Relaxed structures from a DFT study of these cases:
- C on O's site with added H near the interface of amorphous Al2O3 on amorphous InGaZnO4
- C on O's site near the interface of amorphous Al2O3 on amorphous InGaZnO4

They can include metastable forms and reference structures, such as a clean host or a free molecule. Learned potentials proposed many of the starting structures, and made any amorphous part.

A periodic cell (Al52CGa20HIn20O157Zn20, charge +1), relaxed in r2SCAN:
271
Lattice="11 0 0 0 11 0 0 0 25.6374" pbc="T T T"
O 7.581 9.481 0.227
Ga 8.283 3.759 0.33
O 0.286 9.927 0.258
In 2.566 3.947 0.497
O 5.678 7.194 0.642
Zn 6.966 0.263 0.669
Zn 3.559 0.541 0.673
Ga 5.691 5.307 1.054
O 8.952 5.34 1.098
In 3.548 7.494 1.099
O 1.378 7.725 1.144
In 9.42 9.088 1.065
O 5.885 3.226 1.174
In 10.941 6.143 1.164
O 3.841 5.368 1.331
O 3.104 2.209 1.627
O 9.084 2.657 1.602
O 3.363 9.806 1.565
Zn 10.99 2.901 1.666
O 0.427 0.98 1.762
Zn 1.489 9.652 1.857
O 0.925 4.49 2.196
O 5.861 0.295 2.337
O 9.703 7.541 2.539
O 8.825 10.608 2.454
Ga 5.819 2.118 2.576
O 6.378 5.548 2.832
Zn 8.455 5.822 2.963
Ga 10.402 0.278 3.108
O 4.241 7.69 3.102
Ga 2.848 2.013 3.418
Zn 8.879 2.841 3.506
O 0.46 9.733 3.536
In 4.29 9.867 3.459
O 1.137 6.722 3.783
O 7.165 2.095 3.863
O 4.599 2.657 3.89
Zn 4.939 4.675 3.892
Ga 1.343 4.865 3.999
Ga 10.81 7.977 3.97
O 2.923 0.34 4.099
In 7.389 10.911 4.117
O 9.4 4.523 4.219
In 6.021 7.303 4.224
O 1.631 2.983 4.343
Zn 2.942 7.114 4.442
O 6.06 9.36 4.381
O 10.118 1.442 4.505
O 3.202 5.142 4.606
O 7.923 6.828 4.901
Zn 1.667 10.242 5.095
O 3.031 8.893 5.22
O 8.817 10.02 5.384
Ga 5.754 2.409 5.485
O 6.145 4.252 5.453
Zn 0.181 2.854 5.676
O 10.656 8.065 5.772
O 6.539 0.825 5.946
O 0.847 4.839 5.943
In 8.307 4.938 5.902
O 4.973 6.863 6.023
In 2.805 3.997 6.414
In 9.812 0.432 6.477
In 8.65 8.185 6.459
O 4.227 2.336 6.655
Zn 0.26 6.48 6.738
O 0.845 10.682 6.796
In 3.933 8.353 7.016
O 9.842 2.482 7.099
Zn 5.649 5.355 7.111
O 1.568 2.431 7.186
Zn 2.841 0.912 7.402
O 9.33 6.259 7.352
O 6.96 8.749 7.543
O 7.472 4.179 7.637
O 1.765 7.612 7.626
In 6.302 10.775 7.709
O 4.092 10.382 7.77
O 4.053 4.581 8.033
Ga 0.87 9.233 7.952
O 8.465 0.301 8.125
In 8.114 2.416 8.494
Ga 4.552 2.752 8.553
O 10.153 8.998 8.629
O 6.099 1.73 8.72
In 0.253 2.932 8.789
Zn 8.389 5.416 8.937
O 6.192 5.996 8.941
O 4.31 8.031 9.079
O 3.291 1.528 9.363
In 6.48 8.006 9.427
O 1.968 9.614 9.464
O 9.402 3.752 9.65
Zn 2.236 7.399 9.55
O 0.022 1.081 9.746
Ga 4.003 9.757 9.8
O 5.998 10.134 9.843
O 1.664 3.823 9.995
Ga 4.808 5.315 9.978
In 9.399 10.856 9.969
Ga 10.046 7.84 10.105
Zn 1.765 0.397 10.156
O 8.361 7.052 10.158
O 4.72 3.515 10.309
O 0.496 6.801 10.389
Zn 6.167 1.05 10.607
O 8.083 1.415 10.586
O 3.216 6.187 10.694
Ga 3.046 2.868 10.939
O 9.819 9.309 11.273
In 1.234 5.181 11.556
O 5.713 6.006 11.607
In 9.076 2.882 11.664
O 2.209 1.361 11.78
Zn 7.63 6.367 11.934
C 3.85 9.504 11.857
Ga 4.202 6.867 12.123
O 5.06 8.546 12.136
O 5.266 1.655 12.238
O 10.959 3.522 12.308
O 2.861 4.047 12.42
O 8.271 4.656 12.418
O 9.993 1.069 12.739
Ga 0.69 1.749 12.693
Zn 4.643 10.98 12.749
O 7.997 8.021 13.022
Ga 9.713 9.001 13.065
Ga 2.371 9.034 13.172
O 0.53 8.364 13.412
O 3.102 7.173 13.504
H 2.29 0.44 13.623
O 0.579 5.605 13.569
Ga 6.364 8.6 13.666
Ga 5.985 2.307 13.754
O 7.799 2.362 13.781
Zn 3.861 4.338 13.911
O 1.601 10.809 13.885
O 6.144 10.374 14.034
O 5.842 4.132 14.109
Al 7.887 4.207 14.061
Al 0.089 4.031 14.153
O 0.98 2.492 14.332
Al 0.643 7.01 14.571
O 9.467 9.979 14.569
In 9.318 1.11 14.77
O 9.476 3.852 14.893
O 7.556 5.683 15.007
O 3.095 9.176 15.02
O 5.66 7.608 15.147
Al 3.598 7.475 15.341
O 5.313 1.565 15.36
O 4.064 5.695 15.42
O 10.163 7.259 15.512
Al 5.841 5.593 15.621
Al 6.166 0.015 15.677
O 3.104 3.439 15.737
Al 1.995 10.382 15.701
O 1.903 6.786 15.761
O 0.701 4.272 16.046
Al 9.826 8.993 15.997
Al 1.371 2.486 16.075
Al 8.626 6.553 16.131
O 7.811 0.4 16.188
Al 2.387 5.088 16.158
O 2.282 1.001 16.276
O 8.191 8.314 16.379
O 0.458 9.676 16.356
O 10.531 1.895 16.471
Al 4.593 2.795 16.475
Al 9.788 3.583 16.71
O 5.506 9.77 16.736
O 5.748 4.118 16.768
Al 6.487 8.216 16.877
O 8.955 5.17 17.217
O 8.071 2.854 17.259
O 6.709 6.392 17.291
O 3.943 7.666 17.292
Al 7.27 4.39 17.62
O 2.721 10.141 17.623
Al 7.891 1.187 17.779
Al 4.201 9.309 17.846
O 4.271 1.957 17.949
O 2.509 5.21 17.903
O 1.546 2.599 18.027
Al 2.619 1.052 18.15
Al 0.96 9.582 18.085
Al 2.735 6.887 18.37
O 10.331 3.525 18.511
O 6.465 0.546 18.615
Al 10.886 1.798 18.649
O 1.372 7.955 18.57
O 10.203 9.116 18.593
O 9.322 0.827 18.746
Al 1.141 4.309 18.701
O 6.684 8.506 18.669
O 0.894 0.225 18.805
O 0.112 5.763 18.91
Al 7.188 6.813 19.13
Al 9.444 5.074 19.23
O 7.465 4.77 19.331
O 8.93 6.868 19.324
Al 10.691 7.457 19.3
Al 5.112 1.519 19.488
O 4.526 9.353 19.627
Al 9.467 10.319 19.665
Al 6.362 9.967 19.785
O 3.327 0.876 19.88
O 3.447 6.747 19.976
O 5.935 6.398 20.327
O 0.46 1.934 20.429
O 5.996 2.809 20.449
O 1.872 4.245 20.376
O 7.976 10.174 20.493
Al 0.975 0.216 20.72
Al 6.151 4.636 20.789
Al 4.835 7.765 20.758
O 2.046 9.764 20.843
O 5.564 0.356 20.867
O 9.767 4.726 20.95
O 0.1 7.49 21.024
Al 3.743 10.463 20.96
Al 2.946 5.479 21.091
O 10.431 10.415 21.09
O 6.197 8.783 21.436
Al 1.289 2.995 21.508
O 4.381 4.575 21.633
Al 6.604 1.664 21.826
Al 0.052 5.795 21.835
Al 1.655 8.19 21.793
O 3.608 8.282 22.015
Al 7.583 9.62 22.132
O 1.822 6.294 22.179
O 8.271 2.351 22.256
O 7.186 4.871 22.296
Al 8.87 4.212 22.404
O 1.004 0.508 22.524
O 2.697 2.474 22.512
O 0.421 3.981 22.652
O 3.864 10.948 22.758
Al 4.151 3.383 22.927
Al 10.604 10.27 22.881
O 6.974 0.104 22.992
O 9.056 9.091 22.983
O 5.614 2.408 23.125
O 9.773 5.952 23.099
Al 2.472 0.871 23.317
O 0.768 8.894 23.285
O 5.017 6.449 23.563
Al 4.137 7.918 23.646
Al 6.572 5.774 23.703
Al 5.346 10.837 23.745
Al 9.268 7.479 23.77
Al 8.723 1.748 23.881
O 10.008 0.546 24.193
O 9.309 3.557 24.218
O 7.568 7.181 24.193
O 5.359 9.131 24.245
Al 0.093 3.943 24.351
O 4.067 3.49 24.692
O 2.818 8.038 24.772
O 2.147 0.544 24.971
Al 5.718 2.649 25.022
Al 1.042 8.411 25.025
O 6.686 4.617 25.084
O 5.2 0.82 25.226
O 7.507 1.955 25.174
O 0.995 5.162 25.218
O 10.265 7.679 25.227
Al 6.552 8.236 25.21
O 0.586 2.588 25.363
Al 0.449 0.755 25.529

A periodic cell (Al52CGa20HIn20O157Zn20, charge +1), relaxed in r2SCAN:
271
Lattice="11 0 0 0 11 0 0 0 25.6374" pbc="T T T"
O 7.575 9.473 0.245
Ga 8.291 3.761 0.32
O 0.286 9.924 0.277
In 2.579 3.96 0.478
Zn 6.943 0.25 0.667
Zn 3.557 0.531 0.676
O 5.692 7.197 0.692
Ga 5.699 5.309 1.085
O 8.942 5.348 1.107
In 3.559 7.498 1.131
In 9.411 9.084 1.084
O 5.879 3.233 1.185
In 10.921 6.152 1.158
O 1.377 7.714 1.164
O 3.844 5.369 1.354
O 3.094 2.214 1.613
O 9.085 2.677 1.617
O 3.352 9.802 1.594
Zn 10.992 2.918 1.652
O 0.423 0.996 1.763
Zn 1.476 9.63 1.872
O 0.9 4.521 2.21
O 5.843 0.292 2.349
O 8.81 10.6 2.488
Ga 5.811 2.116 2.577
O 9.666 7.545 2.597
O 6.377 5.57 2.889
Zn 8.43 5.834 2.967
Ga 10.384 0.307 3.094
O 4.224 7.701 3.167
Ga 2.839 2.03 3.4
Zn 8.828 2.881 3.505
O 0.424 9.745 3.544
In 4.292 9.884 3.479
O 1.106 6.777 3.85
O 7.142 2.087 3.88
O 4.586 2.684 3.877
Zn 4.948 4.69 3.94
Ga 1.36 4.918 3.976
Ga 10.757 8.011 4.036
O 2.919 0.363 4.104
In 7.381 10.905 4.15
O 1.654 3.022 4.344
O 9.3 4.555 4.269
In 5.979 7.318 4.346
O 6.042 9.373 4.423
O 10.09 1.466 4.494
Zn 2.905 7.178 4.513
O 3.201 5.202 4.614
O 7.871 6.901 5.064
Zn 1.647 10.257 5.055
O 3.026 8.938 5.311
Ga 5.705 2.389 5.478
O 6.097 4.227 5.547
O 8.768 10.033 5.485
Zn 0.089 2.921 5.586
O 0.802 4.841 5.897
O 10.666 8.137 5.865
O 6.479 0.812 5.958
In 8.216 4.978 5.963
O 4.955 6.906 6.193
In 2.749 3.982 6.346
In 9.757 0.515 6.492
O 4.102 2.271 6.575
In 8.622 8.238 6.643
Zn 0.24 6.453 6.73
O 0.789 10.719 6.744
O 9.693 2.607 7.004
O 1.453 2.439 7.135
Zn 2.701 0.879 7.238
In 3.863 8.38 7.158
Zn 5.584 5.404 7.309
O 9.358 6.26 7.38
O 1.751 7.551 7.612
Ga 0.709 9.127 7.741
O 7.362 4.398 7.794
O 6.902 8.804 7.767
O 4.055 10.464 7.774
In 6.267 10.831 7.773
O 3.945 4.508 8.014
O 8.392 0.391 8.143
Ga 4.419 2.73 8.437
In 8.076 2.541 8.474
O 10.008 8.941 8.525
O 6.046 1.841 8.606
In 0.183 3.065 8.698
Zn 8.484 5.495 9.006
O 5.89 6.118 9.207
O 3.191 1.477 9.331
O 4.118 8.298 9.329
O 1.751 9.641 9.262
O 10.771 1.222 9.628
O 9.423 3.833 9.605
Zn 2.152 7.511 9.6
In 6.306 8.117 9.658
Zn 1.408 0.403 9.841
Ga 3.795 10.135 9.761
O 1.672 3.758 9.947
O 5.851 10.3 10.03
In 9.219 10.932 10.018
Ga 9.971 7.855 10.073
Ga 4.7 5.212 10.239
O 8.273 7.05 10.207
O 4.711 3.368 10.298
O 0.431 6.812 10.352
O 8.003 1.588 10.569
Zn 6.059 1.778 10.588
O 3.17 6.254 10.777
Ga 2.949 2.705 10.873
O 9.7 9.338 11.225
In 1.284 5.154 11.522
O 2.174 0.846 11.649
In 9.238 2.846 11.668
C 3.029 10.55 11.724
Zn 7.586 6.224 11.946
O 5.46 5.73 11.983
Ga 4.305 7.172 12.03
O 5.743 8.404 12.036
Zn 5.814 10.398 12.074
O 5.379 1.267 12.268
O 10.959 3.675 12.263
O 2.906 3.823 12.336
O 8.101 4.473 12.354
H 3.848 10.914 12.352
O 10.091 1.035 12.687
Ga 9.789 8.905 13.027
Ga 0.887 1.191 13.059
O 8.267 7.731 13.129
Ga 2.248 9.322 13.206
O 0.548 8.285 13.269
Zn 4.276 4.528 13.405
O 3.218 7.612 13.355
O 0.875 5.552 13.58
Ga 6.026 2.003 13.777
O 7.864 2.186 13.84
Ga 6.688 8.377 13.806
O 5.91 3.803 14.048
Al 7.792 4.063 14.043
O 6.443 10.189 14.025
Al 0.129 4.015 14.055
O 1.315 10.746 14.065
O 1.055 2.511 14.266
Al 0.724 6.998 14.49
O 9.472 9.885 14.524
In 9.347 0.996 14.776
O 9.481 3.953 14.805
O 7.444 5.604 14.977
O 3.118 9.308 15.051
O 4.106 5.725 15.15
O 5.717 7.611 15.211
Al 3.632 7.582 15.256
O 5.356 1.406 15.414
O 10.233 7.203 15.416
O 1.992 6.834 15.664
Al 1.936 10.422 15.727
Al 6.251 10.89 15.665
O 3.109 3.422 15.778
Al 5.793 5.69 15.766
Al 8.706 6.439 15.939
Al 1.427 2.527 16.041
O 0.707 4.276 16.001
Al 2.453 5.085 16.01
Al 9.852 8.922 15.961
O 7.881 0.271 16.239
O 2.261 1.014 16.319
O 8.23 8.176 16.322
O 10.53 1.904 16.365
Al 4.602 2.748 16.416
O 0.428 9.636 16.414
Al 9.804 3.582 16.629
O 5.72 4.12 16.741
O 5.564 9.717 16.767
Al 6.556 8.187 16.941
O 8.057 2.826 17.19
O 8.928 5.162 17.156
O 3.948 7.668 17.243
O 6.61 6.373 17.357
Al 7.265 4.358 17.59
O 2.713 10.148 17.669
Al 7.912 1.169 17.767
O 2.515 5.237 17.791
Al 4.195 9.31 17.816
O 4.288 1.954 17.939
O 1.53 2.603 18.041
Al 0.956 9.576 18.128
Al 2.626 1.067 18.152
Al 2.745 6.887 18.318
O 10.309 3.519 18.46
O 6.489 0.544 18.628
Al 1.177 4.328 18.625
O 1.377 7.938 18.573
Al 10.9 1.819 18.689
O 6.781 8.499 18.706
O 10.207 9.103 18.661
O 0.885 0.229 18.838
O 9.338 0.845 18.758
O 0.122 5.747 18.898
Al 7.213 6.776 19.143
Al 9.461 5.041 19.219
O 7.473 4.736 19.311
O 8.947 6.82 19.343
Al 10.693 7.438 19.308
Al 5.124 1.519 19.472
O 4.558 9.345 19.606
Al 9.477 10.336 19.686
Al 6.388 9.971 19.782
O 3.332 0.89 19.887
O 3.477 6.74 19.927
O 1.904 4.252 20.328
O 5.961 6.39 20.349
O 0.461 1.942 20.462
O 5.998 2.802 20.459
O 7.984 10.21 20.522
Al 0.984 0.216 20.738
Al 4.852 7.766 20.738
Al 6.161 4.625 20.784
O 5.563 0.352 20.869
O 2.065 9.761 20.853
Al 3.763 10.474 20.944
O 9.782 4.698 20.952
O 0.106 7.478 21.034
Al 2.966 5.488 21.053
O 10.439 10.419 21.114
O 6.205 8.784 21.447
Al 1.325 3.024 21.482
O 4.392 4.584 21.634
Al 6.602 1.655 21.825
Al 0.064 5.785 21.833
Al 1.666 8.179 21.789
O 3.623 8.242 22.014
Al 7.59 9.621 22.141
O 1.842 6.285 22.157
O 8.271 2.34 22.261
O 7.193 4.861 22.302
Al 8.87 4.193 22.394
O 1.015 0.486 22.547
O 2.712 2.469 22.505
O 0.466 3.996 22.648
O 3.873 10.935 22.761
Al 4.16 3.386 22.919
Al 10.615 10.259 22.893
O 6.978 0.102 23.012
O 9.06 9.086 23
O 5.622 2.409 23.132
O 9.79 5.944 23.107
Al 2.485 0.868 23.316
O 0.774 8.872 23.297
O 5.025 6.435 23.629
Al 6.583 5.763 23.711
Al 4.139 7.902 23.653
Al 9.276 7.471 23.774
Al 5.348 10.823 23.75
Al 8.718 1.732 23.883
O 10.012 0.541 24.21
O 9.321 3.548 24.213
O 7.578 7.168 24.21
Al 0.104 3.947 24.338
O 5.358 9.12 24.263
O 4.075 3.494 24.689
O 2.828 8.034 24.797
O 2.152 0.542 24.976
Al 5.724 2.653 25.023
Al 1.05 8.406 25.036
O 6.696 4.612 25.1
O 5.202 0.816 25.233
O 7.511 1.956 25.187
O 0.994 5.163 25.227
O 10.262 7.678 25.248
Al 6.551 8.219 25.222
O 0.594 2.595 25.363
Al 0.453 0.757 25.525

A periodic cell (Al52CGa20HIn20O157Zn20, charge +1), relaxed in r2SCAN:
271
Lattice="11 0 0 0 11 0 0 0 25.6374" pbc="T T T"
O 7.57 9.501 0.223
O 0.275 9.936 0.243
Ga 8.292 3.76 0.316
In 2.566 3.952 0.513
Zn 6.937 0.273 0.66
Zn 3.553 0.545 0.679
O 5.703 7.201 0.658
In 9.407 9.097 1.048
Ga 5.689 5.313 1.075
O 8.978 5.324 1.103
In 3.575 7.521 1.065
O 1.389 7.734 1.132
O 5.848 3.237 1.174
In 10.956 6.15 1.168
O 3.836 5.396 1.324
O 9.075 2.653 1.603
Zn 10.973 2.902 1.641
O 3.347 9.827 1.607
O 3.097 2.197 1.656
O 0.418 0.983 1.751
Zn 1.471 9.654 1.832
O 0.941 4.463 2.175
O 5.834 0.28 2.347
O 9.649 7.542 2.521
O 8.811 10.596 2.473
Ga 5.793 2.112 2.561
O 6.399 5.545 2.861
Zn 8.464 5.8 2.959
Ga 10.385 0.298 3.093
O 4.311 7.695 3.071
Ga 2.846 1.998 3.447
Zn 8.858 2.851 3.504
O 0.41 9.718 3.492
In 4.28 9.871 3.497
O 1.052 6.684 3.692
O 7.154 2.089 3.821
O 4.599 2.669 3.892
Ga 10.746 7.963 3.95
Zn 4.99 4.681 3.966
Ga 1.336 4.843 3.976
In 7.396 10.905 4.119
O 2.92 0.352 4.226
O 9.395 4.517 4.249
Zn 2.881 7.084 4.216
In 6.061 7.309 4.25
O 1.627 2.983 4.357
O 10.108 1.439 4.508
O 6.041 9.372 4.46
O 3.209 5.161 4.58
O 7.959 6.859 4.961
Zn 1.594 10.125 5.035
O 2.957 8.787 5.099
Ga 5.753 2.4 5.471
O 6.184 4.215 5.522
O 8.773 10.037 5.488
Zn 0.13 2.921 5.655
O 10.681 8.105 5.751
O 6.627 0.878 5.934
O 0.867 4.881 5.913
In 8.31 4.958 5.942
O 5.091 6.772 6.078
In 2.807 4.03 6.397
In 9.805 0.489 6.508
O 4.16 2.314 6.564
In 8.697 8.194 6.56
Zn 0.304 6.519 6.718
O 0.882 10.701 6.759
In 3.905 8.232 6.875
Zn 2.743 0.876 6.976
O 9.755 2.572 7.051
O 1.526 2.497 7.165
O 4.189 10.338 7.218
Zn 5.7 5.334 7.298
O 9.418 6.261 7.362
O 1.773 7.64 7.601
In 6.407 10.757 7.627
O 7.466 4.356 7.763
O 7.062 8.748 7.753
Ga 0.873 9.259 7.948
O 4.057 4.448 8.094
O 8.462 0.358 8.162
In 8.075 2.492 8.516
Ga 4.404 2.56 8.505
O 6.078 1.774 8.629
O 10.171 9.005 8.619
In 0.223 2.979 8.761
O 3.3 1.05 9.032
Zn 8.55 5.457 9
O 4.209 8.252 8.987
Ga 3.913 10.165 9.095
O 5.975 6.033 9.206
O 2.023 9.681 9.428
O 10.963 1.047 9.512
Zn 2.318 7.457 9.531
In 6.329 8.073 9.591
O 9.438 3.755 9.664
O 5.698 10.3 9.773
O 1.663 3.816 9.999
In 9.35 10.924 10.04
Zn 1.663 0.483 10.079
Ga 4.67 5.05 10.053
Ga 10.031 7.862 10.11
O 8.382 7.01 10.181
O 4.487 3.203 10.332
O 0.536 6.87 10.358
Zn 6.074 1.137 10.562
O 8.014 1.484 10.582
O 3.291 6.254 10.687
Ga 2.855 2.935 11.187
O 9.719 9.322 11.279
H 3.24 8.724 11.412
In 1.104 5.212 11.546
O 2.176 1.31 11.725
In 9.119 2.834 11.739
O 6.095 8 11.843
O 5.466 5.364 11.889
Zn 7.6 6.302 11.925
Ga 4.559 6.926 11.903
O 5.229 1.222 12.283
O 10.969 3.521 12.297
O 8.187 4.581 12.436
C 3.432 9.037 12.441
O 2.75 4.168 12.537
O 10.048 1.014 12.681
Zn 4.731 10.453 12.684
Ga 0.819 1.457 12.969
Ga 9.67 8.989 13.089
O 8.296 7.745 13.284
O 3.726 7.787 13.263
Zn 4.329 4.578 13.444
O 0.402 8.326 13.429
Ga 1.869 9.465 13.4
O 0.396 5.662 13.512
Ga 6.014 1.996 13.714
O 7.847 2.199 13.744
Ga 6.646 8.416 13.727
O 6.24 10.181 14.048
O 5.912 3.78 14.113
Al 0.025 4.046 14.101
Al 7.757 4.106 14.078
O 1.23 10.986 14.106
O 0.966 2.58 14.362
Al 0.53 6.987 14.586
O 9.421 9.962 14.599
In 9.361 1.07 14.787
O 9.406 3.859 14.879
O 7.431 5.64 15.03
O 2.894 9.278 15.088
O 4.133 5.792 15.162
O 5.717 7.682 15.239
Al 3.649 7.639 15.255
O 5.324 1.442 15.386
O 2.003 6.806 15.459
O 10.188 7.265 15.66
Al 6.203 10.931 15.676
O 3.102 3.48 15.783
Al 5.793 5.759 15.809
Al 1.867 10.538 15.781
O 0.684 4.371 16.004
Al 2.457 5.128 15.998
Al 1.408 2.61 16.087
Al 8.606 6.534 16.065
Al 9.79 9.016 16.062
O 7.831 0.339 16.227
O 2.273 1.107 16.348
Al 4.599 2.793 16.401
O 8.166 8.289 16.39
O 0.371 9.76 16.449
O 10.517 1.938 16.475
Al 9.736 3.599 16.689
O 5.689 4.183 16.777
O 5.49 9.787 16.792
Al 6.493 8.267 16.953
O 8.012 2.851 17.239
O 8.876 5.185 17.203
O 3.89 7.727 17.235
O 6.609 6.444 17.371
Al 7.225 4.377 17.634
O 2.675 10.216 17.675
Al 7.874 1.189 17.78
O 2.475 5.315 17.774
Al 4.142 9.364 17.844
O 4.288 2.013 17.941
O 1.519 2.678 18.057
Al 0.929 9.64 18.148
Al 2.619 1.146 18.172
Al 2.716 6.94 18.34
O 10.282 3.57 18.487
O 6.458 0.569 18.641
Al 1.142 4.393 18.625
O 1.347 7.993 18.558
Al 10.865 1.859 18.663
O 6.713 8.547 18.727
O 10.17 9.152 18.653
O 0.859 0.289 18.848
O 9.301 0.877 18.77
O 0.086 5.804 18.89
Al 9.428 5.093 19.225
Al 7.177 6.833 19.163
O 7.436 4.788 19.341
O 8.913 6.878 19.345
Al 10.661 7.488 19.303
Al 5.108 1.566 19.479
O 4.512 9.392 19.623
Al 9.445 10.377 19.696
Al 6.351 10.017 19.802
O 3.32 0.947 19.891
O 3.453 6.783 19.933
O 1.877 4.311 20.324
O 5.93 6.435 20.366
O 0.431 1.991 20.46
O 5.983 2.843 20.462
O 7.956 10.237 20.529
Al 0.947 0.27 20.745
Al 4.827 7.813 20.743
Al 6.138 4.665 20.799
O 2.033 9.812 20.845
O 5.539 0.396 20.879
O 9.762 4.743 20.948
O 0.088 7.519 21.023
Al 3.731 10.524 20.951
Al 2.947 5.529 21.065
O 10.411 10.457 21.118
Al 1.305 3.069 21.472
O 6.173 8.829 21.458
O 4.366 4.615 21.638
Al 6.587 1.694 21.827
Al 0.048 5.822 21.829
Al 1.643 8.223 21.783
O 3.594 8.29 22.005
Al 7.57 9.652 22.15
O 1.821 6.332 22.159
O 8.256 2.373 22.254
O 7.177 4.89 22.307
Al 8.86 4.231 22.396
O 2.688 2.504 22.496
O 0.991 0.524 22.554
O 0.45 4.037 22.642
O 3.85 10.972 22.763
Al 4.136 3.416 22.925
Al 10.593 10.288 22.896
O 6.963 0.137 23.012
O 9.043 9.112 22.998
O 5.601 2.441 23.131
O 9.769 5.97 23.096
Al 2.463 0.907 23.32
O 0.755 8.904 23.283
O 5.012 6.467 23.604
Al 4.133 7.938 23.63
Al 6.568 5.788 23.718
Al 5.331 10.854 23.745
Al 9.265 7.494 23.767
Al 8.706 1.759 23.873
O 9.989 0.561 24.206
O 9.317 3.568 24.205
O 7.568 7.194 24.197
Al 0.103 3.965 24.336
O 5.348 9.149 24.253
O 4.048 3.501 24.695
O 2.819 8.076 24.765
O 2.148 0.562 24.977
Al 5.706 2.672 25.02
Al 1.036 8.418 25.014
O 6.687 4.63 25.1
O 5.192 0.837 25.231
O 7.497 1.981 25.176
O 1 5.176 25.22
O 10.263 7.685 25.229
Al 6.548 8.247 25.206
O 0.587 2.602 25.349
Al 0.443 0.768 25.513
